Calculated properties

r²SCAN run on indium(III) phosphide (InP) (F-43m), (110) face, 18.8 Å slab, relaxed in the 1×1 cell, cut between atomic planes 2.09 Å apart, with In and P outermost on both sides, for the In atom 0.65 Å below the outermost atom finished: outward displacement from the ideal bulk position = -0.43 Å, lateral atomic relaxation from the bulk-truncated position = 0.41 Å, Bader effective charge Q = 0.86 e, d_min(In-P) = 2.513 Å